Relaxed structures from a DFT study of Ca on W's site in free-standing monolayer 2H-WS2

They can include metastable forms and reference structures, such as a clean host or a free molecule. Learned potentials proposed many of the starting structures, and made any amorphous part.

A slab (CaS72W35, charge +2), relaxed in r2SCAN+rVV10:
108
Lattice="19.0199 0 0 -9.5099 16.4717 0 0 0 19" pbc="T T F"
S 6.341 1.836 7.937
S 9.506 1.835 7.932
S 12.671 1.836 7.937
S -0.004 2.09 7.912
S 4.761 4.572 7.938
S 7.924 4.575 7.939
S 11.087 4.575 7.938
S 14.251 4.572 7.937
S -1.613 4.688 7.921
S 1.605 4.688 7.921
S -3.184 7.344 7.934
S 3.176 7.343 7.935
S 6.342 7.314 7.933
S 9.506 7.314 7.939
S 12.669 7.314 7.932
S -0.004 7.363 7.932
S -4.742 10.042 7.934
S 4.734 10.042 7.935
S -1.582 10.067 7.93
S 1.574 10.067 7.93
S 7.926 10.054 7.938
S 11.085 10.054 7.938
S -6.256 12.729 7.921
S 6.248 12.73 7.921
S -3.135 12.786 7.932
S -0.004 12.8 7.93
S 3.127 12.786 7.932
S -7.701 15.422 7.912
S 7.693 15.423 7.912
S -4.646 15.517 7.921
S -1.562 15.55 7.934
S 1.554 15.549 7.934
S 4.639 15.517 7.921
S 3.131 1.807 7.972
S 15.88 1.808 7.971
S 9.506 12.849 7.972
W 6.381 0.001 9.503
W 9.506 0.006 9.503
W 12.631 0.001 9.503
W 4.748 2.74 9.503
W 7.927 2.743 9.503
W 11.085 2.744 9.503
W 14.264 2.74 9.502
W -1.588 2.911 9.501
W 1.58 2.911 9.502
W 3.191 5.525 9.503
W 6.34 5.492 9.503
W 9.506 5.488 9.503
W 12.672 5.492 9.503
W 15.821 5.525 9.503
W -0.004 5.553 9.503
W 4.759 8.228 9.504
W 7.919 8.228 9.503
W 11.093 8.227 9.503
W 14.253 8.228 9.503
W -1.592 8.256 9.503
W 1.585 8.256 9.503
W 6.317 10.938 9.503
W 12.695 10.938 9.503
W -3.156 10.963 9.503
W -0.004 10.978 9.503
W 3.148 10.964 9.503
W 9.506 10.982 9.503
W -7.782 13.64 9.501
W 7.774 13.64 9.502
W -4.703 13.691 9.502
W -1.567 13.715 9.503
W 1.559 13.715 9.503
W 4.695 13.691 9.503
W -6.198 16.383 9.502
W 6.19 16.384 9.501
Ca 9.506 16.468 9.495
S 3.131 1.807 11.032
S 15.881 1.807 11.031
S 9.506 12.849 11.032
S 6.341 1.836 11.068
S 9.506 1.835 11.073
S 12.671 1.837 11.068
S -0.004 2.085 11.088
S 4.761 4.572 11.069
S 7.924 4.574 11.068
S 11.088 4.575 11.067
S 14.251 4.572 11.068
S -1.613 4.687 11.084
S 1.605 4.687 11.084
S -3.184 7.343 11.072
S 3.176 7.343 11.072
S 6.342 7.314 11.074
S 9.506 7.314 11.068
S 12.67 7.314 11.073
S -0.004 7.362 11.074
S -4.742 10.042 11.072
S 4.734 10.042 11.072
S -1.582 10.067 11.076
S 1.574 10.067 11.077
S 7.927 10.055 11.069
S 11.085 10.055 11.068
S -6.257 12.731 11.084
S 6.249 12.731 11.084
S -3.135 12.786 11.074
S -0.004 12.8 11.076
S 3.127 12.786 11.074
S -7.704 15.424 11.088
S 7.697 15.425 11.088
S -4.647 15.517 11.084
S -1.562 15.55 11.072
S 1.554 15.55 11.071
S 4.64 15.517 11.084

A slab (CaS72W35, net moment 2 μB), relaxed in r2SCAN+rVV10:
108
Lattice="19.0199 0 0 -9.5099 16.4717 0 0 0 19" pbc="T T F"
S 6.346 1.836 7.935
S 9.512 1.836 7.932
S 12.679 1.836 7.935
S 0.002 2.081 7.909
S 4.764 4.577 7.935
S 7.93 4.578 7.934
S 11.095 4.578 7.934
S 14.261 4.576 7.935
S -1.605 4.68 7.925
S 1.609 4.679 7.925
S -3.175 7.347 7.928
S 3.18 7.347 7.929
S 6.347 7.319 7.933
S 9.512 7.319 7.934
S 12.678 7.319 7.932
S 0.003 7.364 7.926
S -4.734 10.048 7.928
S 4.739 10.048 7.929
S -1.576 10.071 7.926
S 1.581 10.071 7.927
S 7.93 10.061 7.935
S 11.094 10.061 7.935
S -6.259 12.741 7.925
S 6.264 12.741 7.926
S -3.131 12.791 7.926
S 0.002 12.804 7.927
S 3.135 12.791 7.927
S -7.706 15.432 7.908
S 7.711 15.433 7.909
S -4.652 15.525 7.925
S 4.656 15.525 7.925
S -1.557 15.551 7.928
S 1.562 15.551 7.929
S 3.147 1.816 7.967
S 15.879 1.816 7.968
S 9.512 12.842 7.967
Ca 0.003 0 9.502
W 6.39 -0.001 9.498
W 9.512 0.003 9.497
W 12.634 -0.001 9.498
W 4.756 2.745 9.498
W 7.93 2.748 9.497
W 11.095 2.748 9.498
W 14.269 2.745 9.498
W -1.58 2.888 9.499
W 1.586 2.887 9.499
W -3.19 5.534 9.498
W 3.194 5.534 9.498
W 6.346 5.493 9.498
W 9.512 5.491 9.497
W 12.679 5.492 9.497
W 0.002 5.559 9.498
W -4.755 8.235 9.497
W 4.759 8.235 9.498
W 7.928 8.233 9.498
W 11.097 8.233 9.497
W -1.584 8.257 9.497
W 1.589 8.257 9.497
W -6.312 10.942 9.498
W 6.317 10.941 9.498
W -3.151 10.97 9.497
W 0.002 10.982 9.497
W 3.155 10.97 9.497
W 9.512 10.984 9.498
W -7.8 13.658 9.499
W -4.694 13.693 9.498
W -1.564 13.719 9.497
W 1.569 13.718 9.497
W 4.698 13.693 9.498
W 7.804 13.658 9.5
W -6.216 16.4 9.499
W 6.221 16.4 9.5
S 3.148 1.816 11.031
S 15.878 1.816 11.03
S 9.513 12.841 11.031
S 6.347 1.836 11.061
S 9.512 1.836 11.063
S 12.678 1.836 11.061
S 0.002 2.083 11.091
S 4.764 4.577 11.061
S 7.93 4.578 11.061
S 11.095 4.578 11.061
S 14.261 4.577 11.061
S -1.605 4.681 11.072
S 1.609 4.681 11.071
S -3.175 7.347 11.066
S 3.179 7.347 11.066
S 6.347 7.319 11.063
S 9.512 7.319 11.061
S 12.678 7.319 11.062
S 0.002 7.365 11.068
S -4.734 10.048 11.066
S 4.738 10.048 11.067
S -1.576 10.071 11.067
S 1.58 10.071 11.067
S 7.93 10.06 11.061
S 11.095 10.06 11.061
S -6.258 12.74 11.071
S 6.263 12.74 11.072
S -3.13 12.79 11.068
S 0.002 12.804 11.067
S 3.134 12.79 11.069
S -7.704 15.431 11.091
S 7.709 15.431 11.092
S -4.651 15.524 11.071
S 4.655 15.524 11.072
S -1.557 15.551 11.066
S 1.561 15.551 11.066

A slab (CaS72W35), relaxed in r2SCAN+rVV10:
108
Lattice="19.0199 0 0 -9.5099 16.4717 0 0 0 19" pbc="T T F"
S 6.333 1.833 7.937
S 9.507 1.833 7.933
S 12.668 1.833 7.933
S 0.006 2.097 7.907
S 4.754 4.567 7.937
S 7.921 4.573 7.936
S 11.088 4.576 7.934
S 14.254 4.578 7.937
S -1.611 4.673 7.931
S 1.603 4.702 7.915
S -3.179 7.347 7.928
S 6.341 7.316 7.934
S 9.508 7.314 7.934
S 12.673 7.316 7.932
S -0.002 7.369 7.927
S 3.178 7.35 7.931
S -4.736 10.045 7.927
S -1.577 10.07 7.927
S 1.582 10.075 7.927
S 4.74 10.053 7.928
S 7.922 10.053 7.933
S 11.092 10.054 7.937
S -6.268 12.74 7.931
S -3.129 12.785 7.927
S 0.007 12.804 7.927
S 3.144 12.795 7.925
S 6.284 12.753 7.935
S -7.691 15.429 7.907
S -4.636 15.508 7.914
S -1.555 15.548 7.931
S 1.567 15.55 7.928
S 4.676 15.536 7.935
S 7.745 15.453 7.918
S 3.107 1.794 7.987
S 15.86 1.837 7.956
S 9.521 12.814 7.955
Ca 0.031 0.016 9.5
W 9.515 0 9.498
W 12.636 0 9.498
W 4.738 2.735 9.499
W 7.922 2.743 9.498
W 11.089 2.748 9.498
W 14.256 2.742 9.499
W -1.62 2.87 9.5
W 1.55 2.932 9.5
W -3.193 5.537 9.499
W 3.189 5.533 9.499
W 6.336 5.488 9.499
W 9.506 5.487 9.498
W 12.671 5.492 9.498
W 0.001 5.564 9.499
W 4.758 8.239 9.498
W 7.925 8.228 9.498
W 11.092 8.227 9.498
W 14.261 8.233 9.498
W -1.589 8.258 9.498
W 1.587 8.262 9.498
W -6.311 10.937 9.498
W 6.319 10.942 9.498
W -3.153 10.966 9.498
W 0.003 10.982 9.497
W 3.159 10.976 9.497
W 9.503 10.973 9.499
W -7.837 13.633 9.499
W -4.69 13.69 9.498
W -1.561 13.714 9.497
W 1.575 13.718 9.497
W 4.705 13.697 9.498
W 7.847 13.68 9.499
W -6.195 16.347 9.5
W 6.261 16.425 9.499
W -3.124 16.466 9.498
S 3.108 1.794 11.013
S 15.859 1.837 11.043
S 9.521 12.813 11.043
S 6.334 1.833 11.061
S 9.507 1.833 11.063
S 12.668 1.833 11.064
S 0.006 2.098 11.093
S 4.755 4.568 11.061
S 7.922 4.573 11.06
S 11.088 4.576 11.062
S 14.253 4.578 11.06
S -1.611 4.674 11.067
S 1.603 4.704 11.084
S -3.179 7.348 11.069
S 6.341 7.316 11.063
S 9.508 7.314 11.062
S 12.673 7.316 11.064
S -0.002 7.37 11.069
S 3.178 7.351 11.065
S -4.736 10.045 11.068
S -1.577 10.071 11.068
S 1.582 10.075 11.068
S 4.74 10.053 11.067
S 7.921 10.053 11.064
S 11.092 10.054 11.059
S -6.268 12.739 11.066
S -3.129 12.784 11.069
S 0.007 12.804 11.068
S 3.143 12.795 11.07
S 6.283 12.752 11.062
S -7.69 15.428 11.092
S -4.634 15.507 11.083
S -1.554 15.548 11.065
S 1.567 15.549 11.067
S 4.675 15.536 11.062
S 7.744 15.452 11.081

A slab (CaS72W35, charge +1, net moment 1 μB), relaxed in r2SCAN+rVV10:
108
Lattice="19.0199 0 0 -9.5099 16.4717 0 0 0 19" pbc="T T F"
S 6.352 1.838 7.938
S 9.513 1.838 7.936
S 12.68 1.84 7.94
S -0.004 2.079 7.911
S 4.768 4.582 7.937
S 7.933 4.58 7.939
S 11.095 4.578 7.94
S 14.26 4.578 7.938
S -1.605 4.686 7.926
S 1.612 4.673 7.931
S -3.175 7.347 7.936
S 3.18 7.345 7.933
S 6.349 7.319 7.936
S 9.513 7.32 7.94
S 12.678 7.32 7.937
S 0.003 7.364 7.932
S -4.735 10.048 7.936
S 4.737 10.044 7.935
S -1.576 10.071 7.932
S 1.579 10.068 7.932
S 7.934 10.062 7.94
S 11.094 10.061 7.938
S -6.251 12.737 7.924
S 6.249 12.731 7.921
S -3.13 12.792 7.932
S 0 12.804 7.932
S 3.13 12.788 7.933
S -7.708 15.426 7.91
S 7.693 15.422 7.91
S -4.656 15.53 7.931
S 4.642 15.518 7.922
S -1.558 15.552 7.933
S 1.557 15.552 7.935
S 3.164 1.825 7.961
S 15.883 1.804 7.974
S 9.505 12.857 7.976
W 6.39 0.001 9.503
W 9.51 0.007 9.503
W 12.634 0.001 9.503
W 11.093 2.748 9.503
W 14.274 2.747 9.503
W 4.763 2.751 9.502
W 7.933 2.751 9.503
W -1.569 2.901 9.501
W 1.601 2.871 9.501
W -3.191 5.529 9.503
W 3.197 5.532 9.503
W 6.349 5.494 9.503
W 9.514 5.493 9.504
W 12.68 5.494 9.504
W 0.002 5.557 9.503
W 4.761 8.232 9.503
W 7.926 8.234 9.503
W 11.098 8.234 9.504
W 14.264 8.235 9.504
W -1.584 8.257 9.504
W 1.59 8.255 9.503
W -6.317 10.943 9.503
W 6.318 10.94 9.503
W -3.15 10.97 9.504
W 0.002 10.982 9.504
W 3.153 10.966 9.503
W 9.515 10.99 9.503
W 7.773 13.644 9.501
W -7.776 13.661 9.501
W -4.696 13.694 9.503
W -1.565 13.72 9.504
W 1.564 13.719 9.503
W 4.697 13.693 9.502
W -6.219 16.423 9.501
W 6.193 16.387 9.501
Ca -9.509 16.469 9.497
S 3.164 1.824 11.041
S 15.884 1.803 11.03
S 9.505 12.859 11.028
S 6.351 1.838 11.067
S 9.512 1.838 11.071
S 12.68 1.84 11.066
S -0.003 2.075 11.089
S 4.768 4.581 11.067
S 7.932 4.579 11.068
S 11.095 4.578 11.067
S 14.26 4.577 11.069
S -1.604 4.684 11.08
S 1.612 4.671 11.073
S -3.175 7.346 11.072
S 3.18 7.345 11.073
S 6.348 7.318 11.071
S 9.512 7.32 11.067
S 12.678 7.32 11.071
S 0.003 7.362 11.075
S -4.735 10.048 11.072
S 4.738 10.044 11.072
S -1.576 10.071 11.076
S 1.579 10.068 11.075
S 7.934 10.062 11.066
S 11.093 10.062 11.068
S -6.252 12.738 11.081
S 6.25 12.732 11.084
S -3.131 12.792 11.075
S 0 12.805 11.075
S 3.131 12.789 11.073
S -7.711 15.428 11.09
S 7.696 15.424 11.09
S -4.658 15.531 11.073
S 4.643 15.519 11.083
S -1.559 15.553 11.073
S 1.558 15.552 11.072

A slab (CaS72W35, charge +1, net moment 1 μB), relaxed in HSE06:
108
Lattice="18.9535 0 0 -9.4768 16.4142 0 0 0 19" pbc="T T F"
S 6.33 1.831 7.941
S 9.478 1.831 7.939
S 12.634 1.833 7.943
S -0.008 2.083 7.913
S 4.75 4.566 7.941
S 7.903 4.563 7.941
S 11.054 4.561 7.942
S 14.208 4.56 7.94
S -1.601 4.675 7.926
S 1.604 4.657 7.933
S -3.167 7.321 7.938
S 0.001 7.338 7.934
S 3.167 7.318 7.935
S 6.324 7.292 7.939
S 9.477 7.293 7.942
S 12.632 7.293 7.939
S -4.72 10.011 7.938
S -1.573 10.035 7.934
S 1.571 10.032 7.934
S 4.718 10.006 7.937
S 7.904 10.025 7.943
S 11.053 10.025 7.941
S -6.228 12.69 7.926
S -3.121 12.746 7.934
S 3.114 12.741 7.935
S 6.22 12.683 7.922
S -0.003 12.758 7.934
S -7.676 15.365 7.913
S 7.653 15.361 7.916
S -4.642 15.475 7.934
S -1.555 15.497 7.936
S 1.548 15.497 7.937
S 4.618 15.459 7.923
S 3.154 1.82 7.965
S 15.829 1.793 7.982
S 9.468 12.813 7.983
Ca 0.002 0.001 9.498
W 6.366 -0.001 9.501
W 9.474 0.006 9.502
W 4.748 2.741 9.501
W 7.904 2.741 9.501
W 11.053 2.737 9.501
W 14.22 2.737 9.501
W -1.561 2.902 9.501
W 1.599 2.866 9.5
W -3.183 5.51 9.501
W -0.001 5.539 9.501
W 3.183 5.513 9.501
W 6.326 5.475 9.501
W 9.479 5.472 9.501
W 12.633 5.473 9.501
W -1.58 8.228 9.501
W 1.582 8.226 9.501
W 4.742 8.201 9.501
W 7.897 8.204 9.501
W 11.057 8.204 9.501
W 14.212 8.205 9.501
W -6.296 10.903 9.501
W -3.141 10.931 9.501
W -0.001 10.942 9.501
W 3.139 10.926 9.502
W 6.292 10.901 9.502
W 9.481 10.946 9.501
W -7.742 13.61 9.501
W -4.68 13.644 9.501
W 4.674 13.641 9.501
W 7.735 13.587 9.501
W -1.562 13.672 9.501
W 1.555 13.67 9.502
W 6.158 16.32 9.501
W -6.194 16.367 9.501
W 3.11 16.413 9.502
S 3.153 1.82 11.036
S 15.83 1.793 11.02
S 9.468 12.813 11.019
S 6.329 1.831 11.061
S 9.477 1.831 11.064
S 12.634 1.833 11.06
S -0.008 2.081 11.087
S 4.75 4.566 11.061
S 7.903 4.563 11.062
S 11.054 4.561 11.06
S 14.208 4.56 11.062
S -1.601 4.674 11.076
S 1.604 4.656 11.068
S -3.167 7.321 11.065
S 0.001 7.338 11.068
S 3.166 7.318 11.067
S 6.324 7.292 11.064
S 9.477 7.293 11.06
S 12.632 7.293 11.064
S -4.72 10.011 11.065
S -1.573 10.035 11.068
S 1.571 10.032 11.068
S 4.718 10.006 11.066
S 7.904 10.025 11.06
S 11.053 10.025 11.062
S -6.228 12.69 11.077
S -3.121 12.746 11.069
S 3.114 12.741 11.068
S 6.22 12.684 11.081
S -0.003 12.758 11.068
S -7.678 15.367 11.087
S 7.655 15.362 11.085
S -4.642 15.475 11.069
S -1.556 15.497 11.067
S 1.548 15.497 11.066
S 4.619 15.459 11.08

A slab (CaS72W35, net moment 2 μB), relaxed in HSE06:
108
Lattice="18.9535 0 0 -9.4768 16.4142 0 0 0 19" pbc="T T F"
S 6.323 1.829 7.941
S 9.477 1.829 7.939
S 12.631 1.829 7.94
S 0 2.086 7.913
S 4.746 4.561 7.941
S 7.9 4.561 7.941
S 11.054 4.561 7.94
S 14.208 4.56 7.94
S -1.602 4.667 7.93
S 1.602 4.666 7.93
S -3.166 7.321 7.935
S 0 7.339 7.932
S 3.166 7.321 7.935
S 6.322 7.292 7.939
S 9.477 7.292 7.94
S 12.631 7.292 7.939
S -4.72 10.011 7.935
S -1.573 10.035 7.933
S 1.573 10.035 7.933
S 4.72 10.011 7.935
S 7.9 10.024 7.941
S 11.054 10.024 7.941
S -6.236 12.694 7.931
S -3.121 12.744 7.933
S 3.121 12.744 7.932
S 6.237 12.694 7.93
S 0 12.758 7.933
S -7.67 15.371 7.913
S 7.671 15.372 7.912
S -4.634 15.468 7.93
S -1.553 15.496 7.935
S 1.553 15.496 7.934
S 4.634 15.468 7.929
S 3.134 1.809 7.975
S 15.821 1.809 7.974
S 9.477 12.795 7.974
Ca 0.001 0 9.501
W 9.477 0.002 9.499
W 4.739 2.736 9.5
W 7.901 2.738 9.499
W 11.054 2.738 9.499
W 14.215 2.735 9.499
W -1.577 2.883 9.5
W 1.579 2.882 9.5
W -3.181 5.515 9.499
W 0 5.542 9.5
W 3.181 5.515 9.5
W 6.322 5.472 9.499
W 9.477 5.471 9.499
W 12.632 5.472 9.499
W -1.581 8.228 9.499
W 1.581 8.228 9.499
W 4.74 8.206 9.499
W 7.898 8.203 9.499
W 11.055 8.203 9.499
W 14.213 8.206 9.499
W -6.291 10.902 9.499
W -3.142 10.93 9.499
W 0 10.943 9.499
W 3.142 10.931 9.499
W 6.292 10.902 9.499
W 9.477 10.942 9.5
W -7.77 13.605 9.5
W -4.677 13.643 9.5
W 4.677 13.643 9.499
W 7.77 13.606 9.5
W -1.56 13.67 9.499
W 1.561 13.67 9.499
W -6.19 16.34 9.501
W 6.191 16.338 9.499
W -3.11 16.412 9.5
W 3.11 16.412 9.499
S 3.135 1.809 11.026
S 15.821 1.808 11.024
S 9.477 12.795 11.025
S 6.323 1.829 11.058
S 9.477 1.829 11.059
S 12.631 1.829 11.057
S -0.001 2.086 11.088
S 4.746 4.561 11.058
S 7.9 4.561 11.058
S 11.054 4.561 11.058
S 14.208 4.56 11.058
S -1.602 4.668 11.069
S 1.602 4.667 11.069
S -3.166 7.321 11.063
S 0 7.34 11.066
S 3.166 7.321 11.064
S 6.322 7.293 11.059
S 9.477 7.292 11.058
S 12.631 7.292 11.059
S -4.719 10.011 11.063
S -1.572 10.035 11.065
S 1.573 10.035 11.065
S 4.719 10.012 11.063
S 7.899 10.024 11.058
S 11.054 10.023 11.058
S -6.236 12.693 11.069
S -3.12 12.744 11.066
S 3.12 12.744 11.066
S 6.236 12.694 11.069
S 0 12.758 11.064
S -7.67 15.371 11.088
S 7.67 15.371 11.087
S -4.634 15.468 11.069
S -1.553 15.495 11.063
S 1.553 15.495 11.063
S 4.634 15.468 11.068

A slab (CaS72W35), relaxed in HSE06:
108
Lattice="18.9535 0 0 -9.4768 16.4142 0 0 0 19" pbc="T T F"
S 12.619 1.827 7.95
S 0.007 2.109 7.91
S -1.606 4.664 7.945
S 1.598 4.695 7.928
S -3.168 7.324 7.948
S -0.003 7.348 7.947
S -4.718 10.009 7.948
S 1.576 10.041 7.95
S 4.722 10.018 7.948
S 7.892 10.014 7.95
S -6.242 12.692 7.946
S -3.115 12.738 7.947
S 6.259 12.704 7.948
S 3.131 12.75 7.945
S -7.647 15.366 7.911
S -4.611 15.45 7.928
S 7.707 15.393 7.924
S 1.56 15.494 7.949
S 4.654 15.481 7.948
S 3.096 1.787 8
S 6.313 1.827 7.954
S 9.473 1.827 7.954
S 15.798 1.836 7.965
S 4.739 4.553 7.954
S 7.894 4.557 7.956
S 11.048 4.561 7.954
S 14.201 4.566 7.955
S 3.167 7.328 7.951
S 6.319 7.29 7.954
S 9.474 7.287 7.954
S 12.629 7.291 7.953
S -1.57 10.036 7.95
S 11.055 10.015 7.955
S 0.007 12.759 7.95
S 9.489 12.762 7.965
S -1.547 15.493 7.951
Ca 0.034 0.018 9.488
W 9.482 0 9.514
W 12.591 0.001 9.511
W 4.723 2.727 9.51
W 7.893 2.733 9.514
W 11.049 2.739 9.513
W 14.203 2.734 9.508
W -1.62 2.863 9.503
W 1.544 2.93 9.505
W -3.182 5.519 9.511
W 0.001 5.548 9.51
W 3.178 5.515 9.511
W 6.314 5.468 9.514
W 9.472 5.468 9.515
W 12.626 5.473 9.513
W -1.584 8.23 9.515
W 1.581 8.234 9.515
W 4.741 8.212 9.514
W 7.897 8.198 9.513
W 11.053 8.197 9.513
W 14.212 8.205 9.514
W -6.288 10.899 9.511
W -3.142 10.927 9.515
W 0.003 10.945 9.516
W 3.148 10.938 9.514
W 6.296 10.903 9.511
W 9.469 10.932 9.509
W -7.809 13.58 9.503
W -4.672 13.641 9.51
W 4.689 13.65 9.509
W 7.819 13.631 9.503
W -1.555 13.666 9.515
W 1.57 13.671 9.515
W -6.168 16.286 9.505
W -3.111 16.408 9.512
W 6.237 16.368 9.503
S 3.092 1.786 11.012
S 15.803 1.832 11.043
S 9.488 12.768 11.044
S 6.309 1.827 11.069
S 9.473 1.827 11.073
S 12.624 1.827 11.072
S 0.006 2.097 11.089
S 4.737 4.55 11.069
S 7.893 4.557 11.072
S 11.049 4.56 11.073
S 14.204 4.562 11.067
S -1.605 4.656 11.071
S 1.596 4.689 11.089
S -3.168 7.321 11.079
S -0.003 7.343 11.08
S 3.168 7.325 11.076
S 6.319 7.29 11.073
S 9.474 7.288 11.073
S 12.628 7.291 11.075
S -4.721 10.01 11.08
S -1.571 10.035 11.081
S 1.578 10.04 11.081
S 4.725 10.02 11.078
S 7.894 10.018 11.072
S 11.053 10.019 11.067
S -6.248 12.697 11.072
S -3.119 12.74 11.08
S 6.264 12.71 11.067
S 0.007 12.76 11.082
S 3.136 12.753 11.081
S -7.658 15.372 11.089
S 7.716 15.398 11.073
S -4.618 15.452 11.09
S -1.549 15.494 11.076
S 1.564 15.496 11.078
S 4.662 15.484 11.067

A slab (CaS72W35), relaxed in HSE06:
108
Lattice="18.9535 0 0 -9.4768 16.4142 0 0 0 19" pbc="T T F"
S 6.317 1.828 7.941
S 9.475 1.828 7.938
S 12.627 1.829 7.939
S 0.008 2.087 7.915
S 4.742 4.556 7.941
S 7.897 4.559 7.94
S 11.051 4.561 7.939
S 14.206 4.563 7.94
S -1.603 4.66 7.931
S 1.6 4.679 7.926
S -3.166 7.321 7.933
S -0.001 7.341 7.932
S 3.167 7.324 7.935
S 6.321 7.291 7.938
S 9.476 7.29 7.939
S 12.63 7.292 7.938
S -4.72 10.011 7.933
S -1.572 10.035 7.932
S 1.575 10.037 7.932
S 4.722 10.015 7.933
S 7.898 10.021 7.94
S 11.055 10.021 7.94
S -6.242 12.696 7.931
S -3.12 12.742 7.931
S 3.127 12.748 7.931
S 6.247 12.701 7.932
S 0.003 12.759 7.932
S -7.667 15.378 7.915
S 7.685 15.379 7.905
S -4.625 15.461 7.926
S -1.55 15.495 7.935
S 1.558 15.496 7.933
S 4.647 15.474 7.932
S 3.116 1.799 7.985
S 15.807 1.814 7.967
S 9.475 12.782 7.968
W 9.48 0.002 9.498
W 4.732 2.732 9.5
W 7.897 2.736 9.499
W 11.05 2.739 9.498
W 14.21 2.738 9.498
W -1.596 2.871 9.5
W 1.559 2.904 9.501
W -3.181 5.516 9.498
W 0 5.544 9.499
W 3.181 5.516 9.499
W 6.318 5.471 9.499
W 9.475 5.47 9.498
W 12.63 5.472 9.498
W -1.582 8.228 9.498
W 1.581 8.231 9.498
W 4.742 8.209 9.498
W 7.897 8.2 9.498
W 11.054 8.201 9.498
W 14.214 8.206 9.498
W -6.291 10.901 9.498
W -3.142 10.929 9.498
W 0.002 10.944 9.498
W 3.145 10.933 9.498
W 6.293 10.904 9.498
W 9.476 10.937 9.499
W -7.788 13.597 9.5
W -4.675 13.642 9.499
W 4.685 13.647 9.498
W 7.79 13.609 9.499
W -1.558 13.668 9.498
W 1.564 13.671 9.497
W -6.183 16.312 9.5
W -3.109 16.411 9.499
W 3.113 16.412 9.498
W 6.204 16.356 9.499
Ca 9.471 16.412 9.503
S 3.116 1.799 11.016
S 15.806 1.814 11.031
S 9.474 12.781 11.031
S 6.318 1.828 11.058
S 9.475 1.828 11.058
S 12.627 1.829 11.057
S 0.007 2.089 11.087
S 4.743 4.557 11.058
S 7.898 4.559 11.057
S 11.052 4.561 11.057
S 14.206 4.564 11.056
S -1.604 4.661 11.068
S 1.6 4.68 11.073
S -3.166 7.321 11.063
S -0.002 7.343 11.065
S 3.167 7.325 11.062
S 6.321 7.291 11.059
S 9.476 7.29 11.057
S 12.631 7.292 11.058
S -4.719 10.011 11.063
S -1.572 10.035 11.063
S 1.574 10.038 11.064
S 4.721 10.015 11.063
S 7.897 10.02 11.057
S 11.056 10.02 11.057
S -6.242 12.695 11.067
S -3.119 12.741 11.065
S 3.126 12.748 11.064
S 6.246 12.7 11.064
S 0.003 12.759 11.063
S -7.666 15.376 11.087
S 7.683 15.378 11.095
S -4.623 15.46 11.073
S -1.549 15.494 11.062
S 1.558 15.495 11.062
S 4.645 15.473 11.064

A slab (CaS72W35, charge +2), relaxed in HSE06:
108
Lattice="18.9535 0 0 -9.4768 16.4142 0 0 0 19" pbc="T T F"
S 6.322 1.832 7.941
S 9.476 1.83 7.937
S 12.629 1.832 7.942
S -0.002 2.098 7.916
S 4.748 4.558 7.94
S 7.9 4.56 7.942
S 11.051 4.56 7.943
S 14.203 4.558 7.942
S -1.605 4.681 7.921
S 1.602 4.68 7.921
S -3.171 7.321 7.939
S -0.001 7.343 7.936
S 3.168 7.321 7.937
S 6.323 7.291 7.936
S 9.475 7.29 7.942
S 12.628 7.29 7.937
S -4.722 10.007 7.939
S -1.573 10.034 7.934
S 1.572 10.035 7.934
S 4.72 10.008 7.938
S 7.902 10.021 7.942
S 11.05 10.021 7.942
S -6.225 12.683 7.922
S -3.118 12.741 7.936
S 3.117 12.742 7.937
S 6.224 12.685 7.922
S 0 12.758 7.934
S -7.658 15.362 7.916
S 7.659 15.365 7.918
S -4.622 15.46 7.921
S -1.551 15.497 7.938
S 1.551 15.498 7.939
S 4.62 15.461 7.923
S 3.12 1.8 7.98
S 15.83 1.802 7.98
S 9.476 12.809 7.981
Ca 0.001 -0.001 9.495
W 6.362 0.001 9.502
W 9.476 0.008 9.503
W 12.59 0.001 9.504
W 4.737 2.734 9.501
W 7.902 2.736 9.502
W 11.049 2.736 9.503
W 14.214 2.735 9.503
W -1.58 2.918 9.501
W 1.579 2.918 9.501
W -0.001 5.539 9.502
W 3.182 5.508 9.501
W 6.321 5.475 9.501
W 9.475 5.47 9.502
W 12.63 5.474 9.503
W 15.769 5.508 9.503
W -1.584 8.23 9.503
W 1.583 8.23 9.502
W 4.745 8.202 9.502
W 7.894 8.201 9.502
W 11.056 8.2 9.503
W 14.206 8.201 9.503
W -3.141 10.926 9.503
W 0 10.942 9.503
W 3.14 10.927 9.503
W 6.297 10.902 9.503
W 9.476 10.942 9.503
W 12.656 10.901 9.503
W -7.738 13.586 9.502
W -4.68 13.643 9.503
W 4.679 13.644 9.503
W 7.738 13.587 9.503
W -1.557 13.669 9.503
W 1.556 13.669 9.504
W -6.159 16.321 9.502
W 6.159 16.322 9.502
S 3.121 1.801 11.022
S 15.832 1.801 11.023
S 9.476 12.809 11.024
S 6.322 1.832 11.062
S 9.475 1.83 11.068
S 12.63 1.833 11.064
S -0.001 2.095 11.083
S 4.748 4.558 11.062
S 7.899 4.56 11.062
S 11.051 4.561 11.063
S 14.203 4.558 11.064
S -1.604 4.679 11.083
S 1.602 4.679 11.081
S -3.17 7.32 11.067
S 0 7.342 11.069
S 3.169 7.32 11.066
S 6.323 7.29 11.067
S 9.475 7.29 11.062
S 12.628 7.29 11.069
S -4.722 10.007 11.068
S -1.573 10.034 11.072
S 1.572 10.034 11.072
S 4.721 10.008 11.067
S 7.902 10.021 11.063
S 11.049 10.02 11.064
S -6.226 12.685 11.083
S -3.118 12.742 11.07
S 3.117 12.742 11.07
S 6.224 12.685 11.083
S -0.001 12.757 11.072
S -7.661 15.365 11.084
S 7.663 15.366 11.083
S -4.622 15.461 11.083
S -1.553 15.498 11.067
S 1.551 15.498 11.068
S 4.623 15.462 11.084
